Computed values

(1 1 0)-oriented La1 Pt2 Si2 surface (space group P4/nmm), slab thickness = 8.5 Å; PBEsol; N(E) within ~0.2 eV of EF: 0.328 states/eV per atom
(11-20)-oriented C1 Ga2 O1 surface (space group P3m1), slab thickness = 8.3 Å; PW91; N(E) within ~0.2 eV of EF: 0.096 states/eV per atom